Calculated properties

When CsSnSbTe3 in #11 (light: sun, lifetime: 1, gap: G0W0, bands: semilocal) is calculated with G0W0@r2SCAN, with r2SCAN's spin-orbit correction, the theoretical band gap in the cell is 1.14 eV.
We ran HSE06, with r2SCAN's spin-orbit correction on Sr3Ga2As4 in #15 (light: sun, lifetime: 1, gap: HSE06, bands: semilocal) and found that its theoretical band gap in the cell is 1.33 eV.